PtNiSi2 [Pmc2_1], +2% (010) biaxial strain by DFT-PBEsol => DOS within ~0.2 eV of E_F 0.227 states/eV per atom
Ge2SbGaTe5 [P3m1] by DFT (LDA) => DOS within ~0.2 eV of E_F 0.265 states/eV per atom
TiBiRu2O6 [R3], +3% (11-20) biaxial strain by DFT-PBEsol => DOS within ~0.2 eV of E_F 0.502 states/eV per atom, spin polarization near the Fermi level -45.83 %, largest on-site spin moment 0.423 μB, strain energy 8.591 meV per atom, ⟨σ_∥⟩ (tension positive) 5.061 GPa
AgNSe3 [R3c] by DFT-PBE (remark: doubtful) => DOS within ~0.2 eV of E_F 0.406 states/eV per atom
RhCo [R-3m] by vdW-DF2 => DOS within ~0.2 eV of E_F 1.482 states/eV per atom, average Fermi velocity 3.569 10⁵ m/s, spin polarization near the Fermi level -32.68 %, largest on-site spin moment 1.806 μB
fluorite-type NiSi2 by DFT-r2SCAN => DOS within ~0.2 eV of E_F 0.277 states/eV per atom, average Fermi velocity 6.838 10⁵ m/s
In2B3PSb4 [R3m] by rSCAN => DOS within ~0.2 eV of E_F 0.320 states/eV per atom
SrCaTa2O6 [I-42m] by DFT-r2SCAN => DOS within ~0.2 eV of E_F 0.267 states/eV per atom